orthorhombic Sc6Pd5In (Immm, #71) was studied in DFT (r2SCAN), where its closest Sc–Pd contact distance equals 2.83 Å and its closest Sc–In contact distance equals 2.95 Å.
Within DFT (r2SCAN), LaRh3PtB (P6/mmm) is found to have a closest Rh–B contact distance of 2.15 Å, a closest Rh–Pt contact distance of 2.74 Å, a closest La–Rh contact distance of 3.09 Å and a closest La–Pt contact distance of 3.14 Å.
Within r²SCAN+rVV10, triclinic Na2AgSnCl8 (P-1, #2) is found to have a closest Ag–Cl contact distance of 2.39 Å, a closest Sn–Cl contact distance of 2.43 Å and a closest Na–Cl contact distance of 2.72 Å.
Within DFT (r2SCAN), tetragonal HfZr2Ga9 (P4/mmm, #123) is found to have a shortest Ga–Ga distance of 2.88 Å, a closest Hf–Ga contact distance of 2.88 Å and a closest Zr–Ga contact distance of 2.88 Å.
Within DFT (r2SCAN), triclinic CeBi2NpO8 (P-1, #2) is found to have a closest Np–O contact distance of 1.94 Å, a closest Bi–O contact distance of 2.24 Å and a closest Ce–O contact distance of 2.27 Å.
monoclinic HfRh3Si2 (C2/m, #12) was studied in DFT (r2SCAN), where its closest Rh–Si contact distance equals 2.26 Å, its closest Hf–Rh contact distance equals 2.85 Å and its closest Hf–Si contact distance equals 2.90 Å.
Within DFT (r2SCAN), orthorhombic Ca7IrN6 (Ibam, #72) is found to have a closest Ir–N contact distance of 1.99 Å and a closest Ca–N contact distance of 2.33 Å.
K2PtICl3 (Amm2) was studied in r²SCAN+rVV10, where its closest Pt–Cl contact distance equals 2.31 Å, its closest Pt–I contact distance equals 2.58 Å and its closest K–Cl contact distance equals 3.15 Å.